Simulation summary

(010) CoNiGeSi surface in Pmc2₁, 5.9 Å thick film by PBE => work function φ 4.29 eV
(100) chromium arsenide surface in Pnma, 8.4 Å thick film by PBEsol (remark: doubtful: the cells may differ in a second way, such as a distortion that only some of them made, so their differences needn't come from the stated change) => work function φ 5.15 eV
SnGeH, sheet by PBEsol (remark: doubtful) => work function φ 4.72 eV
TaSSe in R3m, sheet, 3 layers thick by PBE+D3(BJ) (remark: doubtful) => work function φ 5.75 eV
W₄Te₅Se₃, sheet by r2SCAN (remark: doubtful) => work function φ 4.68 eV
(111) L12 Ni₃Fe surface, 8.1 Å thick film by LDA => work function φ 5.10 eV
(110) AgSe surface in F-43m, 10.3 Å thick film by PBEsol => work function φ 5.81 eV
(11-20) LiPd surface in P-6m2, 6.9 Å thick film by PBE => work function φ 3.38 eV
NiH, (001) film, about 9 Å thick, with V for the outermost Ni by PBE => work function φ 4.15 eV
(100) D023 zirconium trialuminide surface, 10.0 Å thick film by r2SCAN => work function φ 4.34 eV [experimental value: ZrAl3 (phase not stated): work function 3.31 eV (1400 K, approximate)]
(11-20) PtAs surface in P6₃/mmc, 5.8 Å thick film by r²SCAN+rVV10 => work function φ 5.22 eV
MoO2, (100) film, about 9 Å thick, with S for the outermost O by LDA (remark: doubtful) => work function φ 5.64 eV